compound  method  result
P diffusion via the Ge–O–Si⁴⁺ path at a -5.0%-strained Si(111)/SiO2 interface (model A, Ge on a Si³⁺ site, across site 25, ∠Si–O–Si = 142°)  HSE06 (CP2K, on a learned potential's structure, spin orbit: False)  formation energy with the atom's chemical potential taken in crystalline Si 1.62 eV; ΔE of the hop 1.39 eV
S for Si in plane 5 (site 4, with 4 Si as neighbours) at a contact of amorphous Ti0.50(Si,Ge)0.50 on Si0.5Ge0.5, wide sample 5  a tunnelling model on HSE06 + SOC  log₁₀[ρc/(Ω cm²)] -9.19
B_Ge at the a-Ti0.62(Si,Ge)0.38/Si0.5Ge0.5 contact (plane 2, site 3, 2 Ge + 2 Si neighbours, sample 1)  HSE06 + SOC  segregation energy relative to the bulk 0.178 eV; electron injection barrier shift 0.362 eV
O/Ir(111) at +6.5% strain  PET-MAD (a learned potential)  energy of adsorption of oxygen at 1/4 ML surface coverage -3.52 eV; adsorption energy E_ads of the O added between 1/4 and 1/2 ML -2.56 eV; oxygen adsorption energy for the coverage step from 1/2 to 1 ML -1.75 eV; vertical vibrational frequency of oxygen at a coverage of 1/4 monolayer 383 cm^-1